{"formula": "dissociation of adsorbed PO into adsorbed O and P on Si-terminated NiSi2(111)", "xc": "optB88-vdW//rev-vdW-DF2", "remark": "the same calculation in rev-vdW-DF2 missed its lab check", "activation barrier from the adsorbed reactant [eV]": 0.73}
{"formula": "the reaction Ru(C2H5)Cp(CO)2(g) + 19/2 O2(g) → Ru(s) + 7 CO2(g) + 2 CO(g) + 5 H2O(g)", "xc": "optB88-vdW//rev-vdW-DF2", "remark": "this method missed its lab check, putting depositions too far uphill", "electronic reaction energy [eV]": -37.90, "reaction free energy with each gas at 1 bar (200 °C) [eV]": -39.92, "reaction free energy with each gas at 1 bar (300 °C) [eV]": -40.37, "reaction free energy with each gas at 1 bar (400 °C) [eV]": -40.82}
{"formula": "wurtzite Al0.67Sc0.33N with substitutional Zn (8.33% of cations) and substitutional O (8.33% of anions)", "case": "fully relaxed, single Al28Sc16Zn4N44O4 SQS", "xc": "r2SCAN meta-GGA", "remark": "the same calculation in r2SCAN+rVV10 missed its lab check", "electromechanical coupling kt² [%]": 23.8}
{"formula": "amorphous Al2SiO5", "case": "reaction Al-O + HF → Al-F + H-O of one molecule with one Al-O bond, at one 1.72 Å bond picked for a low transition state, with the attacked Al bonded to 4 O, and the leaving O to 1 Si and 1 Al at an angle of 156° to the bond", "xc": "PBE0-D3(BJ) on r2SCAN+rVV10 geometries", "remark": "the same calculation in r2SCAN+rVV10 missed its lab check on reaction energies; a learned potential made the glass; other bonds change too; the search is unsure in glasses with a metal; the molecule splits at another bond first; the attacked bond doesn't fully break", "reaction energy (from the free gas and the empty glass, negative if favourable) [eV]": -1.34}
{"formula": "a-InGaZnO (In:Ga:Zn = 1:2:1)", "case": "Zn atom (bonded to 4 O; 2.70 Å from the defect) at interstitial H (charge +1; as a hydroxyl; nearest metals Zn at 2.4 Å, Zn at 2.5 Å, Zn at 2.7 Å, Ga at 3.1 Å and Ga at 3.1 Å)", "xc": "LAK on r2SCAN geometries", "remark": "such values missed their lab check; a learned potential made the glass", "quadrupole coupling C_Q of ⁶⁷Zn [MHz]": -13.4}
{"formula": "dangling bond of O3≡Si• type near the SiO2/Si0.75Ge0.25(001) interface (Si0.75Ge0.25 strained to Si)", "case": "3.6 Å into the amorphous SiO2 from interface 2, total charge 0, reaction: Si• + H2 → Si-H + H", "xc": "r2SCAN meta-GGA", "remark": "one path at one site in one model; the same calculation in HSE06 missed its lab check", "forward barrier [eV]": 0.46}
{"formula": "Pca2₁ ZrO2 with 6.25% Ce on the cation sites", "case": "(001)-oriented film at -2% biaxial strain, single Zr30Ce2O64 special quasirandom structure", "xc": "DFT-LDA", "remark": "not checked against measurements", "calculated band gap (counting any defect levels) [eV]": 2.23}
{"formula": "single water molecule incorporated molecularly or as two hydroxyl groups in amorphous indium gallium zinc oxide (In:Ga:Zn = 1:1:2)", "case": "Fermi level at the conduction band minimum, against water vapour", "xc": "HISS", "remark": "a learned potential made the glass; not checked against measurements, and a related check on crystals missed; without dispersion", "standard deviation over sites beside voids of the formation energy (charge 0, as two hydroxyls) [eV]": 0.34, "standard deviation over sites beside voids of the formation energy (charge 0, as a whole molecule) [eV]": 0.30}